DFT results

When the reaction O-H* + RuCp2 → O-Ru(C5H5)* + CpH (RuCp2 = bis(cyclopentadienyl)ruthenium) at a full inhibitor layer of acetic acid (bound by AcOH + OH* → C2H3O2* + H2O; 3.4 per nm²) on amorphous SiO₂ with 4.1×10¹⁴ OH/cm² (1.45 nm² cell, gas at 10 Pa) is calculated with transition-state theory on r²SCAN+rVV10 (remark: not checked against measurements; an unconfirmed saddle; one patch of a glass that a learned potential made; the slab has a lower form; with estimated vibrations), the Arrhenius activation energy for reaction from the adsorbed state (250 °C) is 3.17 eV, the log10 of the frequency factor for reaction of the adsorbed molecule in s⁻¹ at 250 °C is 11.6, the lg(k/s⁻¹) for the reaction starting from the adsorbed state, 250 °C is -18.9, the log kb (base 10, backward reaction, s⁻¹) at 250 °C is 5.6 and the lg of the reactive collision probability at the surface at 250 °C is -29.8.

We ran transition-state theory on optB88-vdW//r²SCAN+rVV10 on the reaction C4H12NSi* + H2O → C4H13NOSi + H* at a full inhibitor layer of bis(dimethylamino)dimethylsilane (bound by SiMe2(NMe2)2 + H* → SiC4H12N* + C2H7N; 2.0 per nm²) on OH/NH-covered β-Si₃N₄(0001), with 6.0 OH nm⁻² and 6.0 NH nm⁻² (1.50 nm² cell, gas at 10 Pa) (remark: r2SCAN+rVV10 missed its lab check on layers' densities and losses; the slab has a lower form) and found that its Arrhenius activation energy for reaction from the adsorbed state (250 °C) is 1.41 eV, its lg(k/s⁻¹) for the reaction starting from the adsorbed state, 250 °C is -1.8, its log kb (base 10, backward reaction, s⁻¹) at 250 °C is -2.7, its Arrhenius activation energy for product desorption into the gas phase at 250 °C is 1.11 eV, its log10 of the rate coefficient for desorption of the gaseous product in s⁻¹ at 250 °C is 7.3 and its lg of the reactive collision probability at the surface at 250 °C is -15.8.

When the reaction pyrrole → C4H4N* + H* (by C-H scission) on clean tungsten (110) surface (1.13 nm² cell, gas at 10 Pa) is calculated with transition-state theory on rev-vdW-DF2//r²SCAN+rVV10 (remark: this method missed its lab check on sticking probabilities), the Arrhenius activation energy for reaction from the adsorbed state (250 °C) is 0.73 eV, the lg(k/s⁻¹) for the reaction starting from the adsorbed state, 250 °C is 6.7, the log kb (base 10, backward reaction, s⁻¹) at 250 °C is 2.9 and the lg of the reactive collision probability at the surface at 250 °C is 0.0.